Formula & Symmetry & System & Theory & Density of states within about 0.2 eV of the Fermi energy [states/eV per atom] \\
\hline
fluorite-type SnO$_{2}$ & - & - & PBEsol & 0.029 \\
Zr$_{3}$CN & #148 & ε$_{biax}$ = -3% in the (0001) plane & LDA & 0.667 \\
Li$_{3}$SbAs$_{2}$Cl$_{2}$ & #42 & external pressure of 3 GPa & revPBE & 0.147 \\
Ag$_{2}$Cu$_{3}$NiSn$_{2}$ & #6 & +3% uniaxial deformation along [001] & r²SCAN & 0.340 \\